Formula	Space group	Theory	Result
Ca2TcAs2	Ibam, no. 72	DFT-r2SCAN	mass density 4.51 g/cm3; cohesive energy per atom 4.10 eV per atom
CdNiO3	R-3	DFT-r2SCAN	shear elastic modulus 57 GPa; Young's modulus E 153 GPa
cubic CsPbCl3	Pm-3m, no. 221	DFT-HSE06	theoretical E_gap 2.65 eV
LuRhAs	P-62m, no. 189	DFT-r2SCAN	shear elastic modulus 57 GPa; Young's modulus E 152 GPa